GGA-PBEsol gives H₄K₂Mg (I4/mmm, No. 139) (ε_biax = +2.4% in the (001) plane) an energy relative to the unstrained cell of 3.011 meV/atom and a mean in-plane stress, positive in tension of 1.253 GPa.
MACE-MPA-0 (machine-learned potential) gives Ge₄Ni₂PdRu (Pm, No. 6) (ε_biax = +1% in the (001) plane) an energy relative to the unstrained cell of 1.563 meV/atom and a mean in-plane stress, positive in tension of 1.673 GPa.
CHGNet 0.3.0 (machine-learned potential) gives B₂CoMn (Pmn2₁, No. 31) (-2.4% uniaxial deformation along [001]) an energy relative to the unstrained cell of 1.815 meV/atom and a uniaxial stress, positive in tension of -3.367 GPa.
GFN1-xTB (tight binding) gives Ge₇Si₃ (R3m, No. 160) (+1% biaxial strain in (11-20), no Poisson relaxation) an energy relative to the unstrained cell of 2.457 meV/atom and a mean in-plane stress, positive in tension of 1.616 GPa.